First-principles data

* cubic Rb3Sb (Fm-3m): r²SCAN+rVV10 magnetic moment 0.00 μB per atom
* (001)-oriented Mn3FeZnAl3 surface (P4mm, No. 99), slab: large: learned potential, on a structure that it relaxed and DFT didn't adsorption energy of H by a learned potential, on a structure that it relaxed and DFT didn't -0.38 eV, adsorption energy of N by a learned potential, on a structure that it relaxed and DFT didn't -1.52 eV, adsorption energy of H less that of N by a learned potential, on a structure that it relaxed and DFT didn't 1.14 eV